First-principles data

Crystal & Case & Functional & Remark & Standard reduction potential on the SHE scale [V] \\
\hline
one-electron reduction of aqueous [TiF₅(H₂O)]⁻ to [TiF₅(H₂O)]²⁻ & - & ωB97M-V/C-PCM//B3LYP-D4 with no outer waters and a literature proton hydration energy & the same calculation in ωB97M-V/SMD missed its lab check & -0.98 \\
redox couple [PtCl(OH)₃(H₂O)₂] + 2 e⁻ ⇌ [PtCl(OH)₃]²⁻ + 2 H₂O (aq) & - & DLPNO-CCSD(T)/CBS//B3LYP-D4 plus ωB97M-V/SMD solvation with no outer waters and a literature proton hydration energy & the same calculation in ωB97M-V/SMD missed its lab check; the method's mean absolute error on like measurements is 0.29 V & 0.51 \\
aqueous half-reaction [WOF₄(H₂O)] + e⁻ ⇌ [WOF₄(H₂O)]⁻ & - & ωB97M-V/SMD//B3LYP-D4 with 12 explicit outer waters & the method's mean absolute error on like measurements is 0.19 V & 0.21 \\
the aqueous half-reaction [Ce(C10H12N2O8)(H2O)2] + e⁻ ⇌ [Ce(C10H12N2O8)(H2O)2]⁻ & ligand, in any protonation state: ethylenediaminetetraacetate & r2SCAN-D4/SMD//B3LYP-D4 with no outer waters and a literature proton hydration energy & the same calculation in ωB97M-V/SMD missed its lab check; the method's mean absolute error on like measurements is 0.26 V; Ce's f orbital was held fixed, which can move it by several kJ/mol & -0.02 \\
aqueous half-reaction [Ru(NH3)3(H2O)4]⁴⁺ + e⁻ ⇌ [Ru(NH3)3(H2O)3]³⁺ + H2O & - & r2SCAN-D4/SMD//B3LYP-D4 with no outer waters and a literature proton hydration energy & the same calculation in ωB97M-V/SMD missed its lab check; the method's mean absolute error on like measurements is 0.26 V & 2.64 \\
electrode reaction [GeF₃(OH)₂]⁻ + 2 H⁺ + 2 e⁻ = [GeF₃]⁻ + 2 H₂O in water & - & ωB97M-V/SMD//B3LYP-D4 with 12 explicit outer waters & the method's mean absolute error on like measurements is 0.19 V & -0.13 \\
[TiCl(OH)(H₂O)₄]²⁺, H⁺/[TiCl(H₂O)₅]²⁺ couple in aqueous solution & - & ωB97M-V/SMD//B3LYP-D4 with 12 explicit outer waters & the method's mean absolute error on like measurements is 0.19 V & 0.39 \\
reduction half-reaction of [Cu(C₅HF₆O₂)(H₂O)₄]⁺ in aqueous solution, [Cu(C₅HF₆O₂)(H₂O)₄]⁺ + e⁻ → [Cu(C₅HF₆O₂)(H₂O)₂] + 2 H₂O & ligand, in any protonation state: hexafluoroacetylacetonate & r2SCAN-D4/SMD//B3LYP-D4 with no outer waters and a literature proton hydration energy & the same calculation in ωB97M-V/SMD missed its lab check; the method's mean absolute error on like measurements is 0.26 V & 0.09 \\
aqueous half-reaction [Cu(HO2)(H2O)5]²⁺ + e⁻ ⇌ [Cu(HO2)(H2O)4]⁺ + H2O & ligand, in any protonation state: peroxide & r2SCAN-D4/SMD//B3LYP-D4 with no outer waters and a literature proton hydration energy & the same calculation in ωB97M-V/SMD missed its lab check; the method's mean absolute error on like measurements is 0.26 V; a ligand is largely a radical, so the oxidation state is only formal & 1.52 \\
aqueous half-reaction [WO₂F₂(OH)₂]²⁻ + H⁺ + e⁻ ⇌ [WOF₂(OH)₃]²⁻ & - & ωB97M-V/SMD//B3LYP-D4 with no outer waters & this method missed its lab check; the method's mean absolute error on like measurements is 0.49 V & -0.49 \\
[WO₂F₃(OH)]²⁻/[WO₂F₃(OH)]³⁻ redox couple in water & - & PBE0-D3(BJ)/SMD//B3LYP-D4 with 12 explicit outer waters & the method's mean absolute error on like measurements is 0.19 V & -1.35 \\
one-electron reduction of aqueous [TiF₂(OH)₃(H₂O)]⁻ to [TiF₂(OH)₃(H₂O)]²⁻ & - & ωB97M-V/SMD//B3LYP-D4 with 12 explicit outer waters & the method's mean absolute error on like measurements is 0.19 V & -0.78 \\
aqueous half-reaction [WO3F(OH)]²⁻ + H2O + H⁺ + e⁻ ⇌ [WOF(OH)4]²⁻ & - & ωB97M-V/C-PCM//B3LYP-D4 with no outer waters & the same calculation in ωB97M-V/SMD missed its lab check & -0.55 \\
aqueous half-reaction [Ce(C6H5O7)(H2O)5]⁺ + H2O + e⁻ ⇌ [Ce(C6H5O7)(H2O)6] & ligand, in any protonation state: citrate & PBE0-D3(BJ)/SMD//B3LYP-D4 with 12 explicit outer waters & the method's mean absolute error on like measurements is 0.19 V & 1.39 \\
one-electron reductive loss of H₂O from aqueous [Cu(C₅H₇O₂)₂(H₂O)] giving [Cu(C₅H₇O₂)₂]⁻ & ligand, in any protonation state: acetylacetonate & PBE0-D3(BJ)/SMD//B3LYP-D4 with 12 explicit outer waters & the method's mean absolute error on like measurements is 0.19 V & -0.44 \\
aqueous half-reaction [As(HPO4)(OH)4]⁻ + 2 e⁻ ⇌ [AsO(PO4)(OH)]³⁻ + 2 H2O & ligand, in any protonation state: phosphate & PBE0-D3(BJ)/SMD//B3LYP-D4 with no outer waters and a literature proton hydration energy & the same calculation in ωB97M-V/SMD missed its lab check; the method's mean absolute error on like measurements is 0.38 V & -0.26 \\